{"formula": "ZrMnAs2", "sg": "P4/nmm", "xc": "r²SCAN", "shear elastic modulus [GPa]": 61.1, "modulus of elasticity [GPa]": 155, "Poisson ratio (ν)": 0.26, "D_calc [g/cc]": 7.05, "bulk modulus −V(∂P/∂V) [GPa]": 110, "universal anisotropy index A^U": 0.19}
{"formula": "RhCdKF6", "sg": "Imma, #74", "xc": "r²SCAN shifted to the HSE06 gap", "energy at which direct absorption first reaches 1 per micrometre [eV]": 3.65, "computed excess of the optical onset over the energy gap [eV]": 0.21, "energy at which direct absorption first reaches 10 per micrometre [eV]": 3.97, "direct absorption coefficient at 589 nm [per μm]": 0.00, "ideal solar conversion efficiency of a 0.5 micron thick PV cell without phonon-assisted absorption [%]": 0.7}
{"formula": "Al3NiZr2", "sg": "R-3m, #166", "xc": "r²SCAN", "average volume per atom [Å3/atom]": 17}
{"formula": "PaCeBa2Sb4", "sg": "P2/m, #10", "xc": "r²SCAN+rVV10", "NN Pa–Sb separation [Å]": 3.06, "NN Ce–Sb separation [Å]": 3.22, "NN Ba–Sb separation [Å]": 3.45}